Calculated properties

adsorbate-free W (110) facet, Al atom (bonded to 3 Cl, and to 3 W of the surface) of intact adsorbed AlCl3, adsorbed at a surface density of 0.88 × 10¹⁴ per cm² by r2SCAN+rVV10 (remark: at best metastable, as a reacted form is lower) → shortest Al-Cl bond distance 2.10 angstrom, longest Al–Cl bond length 2.26 angstrom, d_min(Al_ads–W_surf) 2.70 angstrom, largest Al(adsorbate)–W(surface) bond distance 2.94 angstrom, vertical distance above the highest heavy atom of the adsorbate-free surface 2.4 angstrom